Computed values

1. CsKMgPb (space group Ama2), Na substituting for K, 1 in 8: MACE-MPA-0+D3(BJ) (machine-learned potential) substitution energy 0.30 eV
2. trirutile MgBi2O6, Ir substituting for Bi, 1 in 8: vdW-DF2 (remark: doubtful: it includes the strain energy of another functional's geometry) substitution energy -1.49 eV
3. ZrAu2Ga (space group Fm-3m), Cu substituting for Au, 1 in 16: GGA-PBEsol substitution energy 0.49 eV
4. V3Mo5 (space group P4/mmm), W substituting for V (site 1 of 2), 1 in 12: r2SCAN+SOC (remark: doubtful: it includes the strain energy of another functional's geometry) substitution energy 0.26 eV
5. MgGeO3 ilmenite, C substituting for Ge, 1 in 8: r²SCAN (remark: doubtful) substitution energy 3.55 eV
6. Rb2CuBr3 (space group Pnma), Cl substituting for Br (site 1 of 3), 1 in 24: LDA (remark: doubtful: it includes the strain energy of another functional's geometry) substitution energy -0.20 eV
7. rhombohedral Sb2Te3 (space group R-3m), Be substituting for Sb, 1 in 14: r2SCAN+D3(BJ) substitution energy 0.38 eV
8. 2H-TaS2, I substituting for S, 1 in 16: r²SCAN (remark: doubtful: it includes the strain energy of another functional's geometry) substitution energy 0.38 eV
9. Hf2PdSi2 (space group Immm), As substituting for Si, 1 in 16: r²SCAN substitution energy 0.16 eV
10. Sc2GeSb2Te7 (space group P-3m1), Bi substituting for Te (next to 3 Sc), 1 in 21: HSE (remark: doubtful: it includes the strain energy of another functional's geometry) substitution energy 2.40 eV
11. Cu3PSe4 (space group Pmn2_1), Mn substituting for Cu (site 2 of 2), 1 in 12: r²SCAN substitution energy -0.31 eV
12. Sr2CoAuN (space group P4/mmm), Ga substituting for Au, 1 in 6: HSE (remark: doubtful: it includes the strain energy of another functional's geometry) substitution energy 1.11 eV
13. Bi4As2S3 (space group P-3m1), Se substituting for As, 1 in 8: LDA (remark: doubtful: it includes the strain energy of another functional's geometry) substitution energy -0.48 eV
14. Zr3Cr8Al (space group P3m1), Hf substituting for Zr (next to 12 Cr and 4 Zr), 1 in 9: HSE substitution energy -0.21 eV
15. Hf2NbMo3 (space group R-3m), Zr substituting for Hf, 1 in 8: SevenNet-l3i5 (machine-learned potential) substitution energy 0.06 eV
16. TiSnPt2Se8 (space group P-1), Nb substituting for Pt, 1 in 4: r2SCAN+SOC (remark: doubtful: it includes the strain energy of another functional's geometry) substitution energy -0.82 eV
17. ordered Mg0.5Zn0.5O (space group Pmma), B substituting for Zn (site 1 of 2), 1 in 8: HSE (remark: doubtful: it includes the strain energy of another functional's geometry) substitution energy 2.79 eV
18. Hf5ZrC3N3 (space group P3m1), Ti substituting for Hf (site 3 of 5), 1 in 15: SevenNet-0 (machine-learned potential) substitution energy 0.36 eV
19. GeS2 (space group Fdd2), W substituting for Ge (site 2 of 2), 1 in 12: LDA (remark: doubtful: it includes the strain energy of another functional's geometry) substitution energy 0.54 eV
20. ZrTa2Pt2Se10 (space group P3m1), Sb substituting for Pt (site 2 of 2), 1 in 6: r2SCAN+D3(BJ) substitution energy 0.98 eV
21. La2Ir3AgSb4 (space group C222), Ga substituting for Sb (site 3 of 3), 1 in 12: GGA-PBEsol substitution energy 0.27 eV
22. SrN6 (space group Fddd), O substituting for N (3-fold site), 1 in 36: HSE (remark: doubtful: the cell isn't fully relaxed) substitution energy -0.64 eV
23. MgCd3Se3Te (space group P3m1), Br substituting for Se (site 3 of 3), 1 in 12: r²SCAN substitution energy 0.92 eV
24. Fe3CoPtNi3 (space group P4mm), Li substituting for Ni (next to 4 Fe, 4 Ni and 4 Pt), 1 in 12: PET-OMat-S (machine-learned potential) substitution energy -0.15 eV
25. CuSbSnS4 (space group Imma), Hg substituting for Sb, 1 in 4: r²SCAN substitution energy 0.18 eV
26. FeSn2 (space group Fmmm), As substituting for Fe, 1 in 12: r²SCAN substitution energy 1.73 eV
27. hexagonal WO3 (space group P6_3/mcm), S substituting for O (next to 1 W), 1 in 18: r2SCAN+rVV10 substitution energy 3.24 eV
28. MoAl5 (space group P6_322), Nb substituting for Al (site 2 of 3), 1 in 40: r²SCAN substitution energy 0.69 eV
29. CsRb2IrO4 (space group I-4m2), N substituting for O, 1 in 16: r²SCAN substitution energy 3.19 eV
30. B3 MgSe, Cr substituting for Mg, 1 in 27: GGA-PBEsol substitution energy 3.05 eV
31. Ir5Ge7 (space group I4mm), Ru substituting for Ir (5-fold site), 1 in 15: vdW-DF-cx (remark: doubtful: it includes the strain energy of another functional's geometry) substitution energy 0.23 eV
32. MnFe5PtPd (space group Amm2), Au substituting for Pd, 1 in 4: r²SCAN substitution energy 0.48 eV